- Sn₂GeSi (space group P3m1), neutral tin vacancy (V_Sn) (next to 4 Sn), cell size N_atoms = 32: DFT-PBE electronic DOS in a window of about ±0.4 eV centered on the Fermi energy 0.252 states/eV per atom
- Na6SiTe (space group P-6m2), (11-20) surface, 13.3 Å film: DFT (LDA) electronic DOS in a window of about ±0.2 eV centered on the Fermi energy 0.315 states/eV per atom